According to r2SCAN-L, ZrPt2Se3Te3 [P31m] has a calculated bandgap energy of 0.53 eV.
According to DD-r2SCANH, K2NiH4 [I4/mmm] has a calculated bandgap energy of 4.81 eV.
At the rev-vdW-DF2 level, VNbO5 [P4/nmm] (-0.75% uniaxial strain along [100]) shows a calculated bandgap energy of 1.32 eV.
At the r²SCAN level, CaAl2As2 [P63/mmc] shows a calculated bandgap energy of 0.54 eV.